Within PET-OMat-S (machine-learned potential), cubic SnTiBa2O6 (space group Fm-3m, No. 225) (-2.4% biaxial strain in the (001) plane) (remark: without LO-TO splitting) is found to have a top zone-centre optical mode of 758 cm⁻¹. tetragonal Ni3Pd3CoMn (space group P-4m2, No. 115) was studied in MACE-MPA-0 (machine-learned potential) (remark: not the ground state; without LO-TO splitting), where its top zone-centre optical mode equals 228 cm⁻¹.